According to DFT-PBE, the neutral point defect V(Pd) in PdAgCu2 in P4/mmm (32-atom cell, from the pure elements) (remark: doubtful: it includes the strain energy of another functional's geometry) has a defect formation enthalpy ΔH_f of 1.24 eV. At the DFT-r2SCAN level, the neutral point defect In(Ga) in ordered In0.25Ga0.25Al0.5N in Pm (32-atom cell, from the pure elements) shows a defect formation enthalpy ΔH_f of 1.65 eV. According to PW91, the neutral point defect V(K) in KPd2O3 in R-3m (24-atom cell, from the pure elements) (remark: doubtful: it includes the strain energy of another functional's geometry) has a defect formation enthalpy ΔH_f of 2.49 eV. At the AM05 level, the neutral point defect C(i) in Co3NiSi8 in I4/mmm (24-atom cell, from the pure elements) (remark: doubtful: it includes the strain energy of another functional's geometry) shows a defect formation enthalpy ΔH_f of 3.46 eV. At the DFT-PBEsol level, the neutral point defect H(i) in TaW2N3 in P-6m2 (24-atom cell, from the pure elements) (remark: doubtful: it includes the strain energy of another functional's geometry) shows a defect formation enthalpy ΔH_f of 1.40 eV. According to DFT-PBEsol, a neutral Si-on-Zr antisite in ZrSiO4 in I41/amd (36-atom cell, from the pure elements) has a defect formation enthalpy ΔH_f of 6.57 eV. At the DFT-r2SCAN level, a neutral Ti-on-W antisite in WTiC2 in P-6m2 (32-atom cell, from the pure elements) (remark: doubtful) shows a defect formation enthalpy ΔH_f of -1.49 eV. According to DFT-PBE, the neutral point defect V(Hf) in HfSiC2 in R3m (28-atom cell, from the pure elements) has a defect formation enthalpy ΔH_f of 7.00 eV. According to DFT-r2SCAN, the neutral point defect H(i) in PbSiGe2 in P1 (32-atom cell, from the pure elements) has a defect formation enthalpy ΔH_f of 1.19 eV. According to DFT-PBE, the neutral point defect V(Se) (site 2 of 3) in ordered Sn0.25Ge0.75S0.25Se0.75 in R3m (32-atom cell, from the pure elements) has a defect formation enthalpy ΔH_f of 2.17 eV. According to SevenNet-0 (machine-learned potential), the neutral point defect V(S) (next to 3 Nb) in MoNbS4 in P-6m2 (24-atom cell, from the pure elements) (remark: doubtful: it includes the strain energy of another functional's geometry) has a defect formation enthalpy ΔH_f of 2.09 eV. According to optB88-vdW, the neutral point defect V(Ge) (site 3 of 4) in ordered Sn0.375Si0.125Ge0.5 in P3m1 (32-atom cell, from the pure elements) (remark: doubtful: it includes the strain energy of another functional's geometry) has a defect formation enthalpy ΔH_f of 1.10 eV.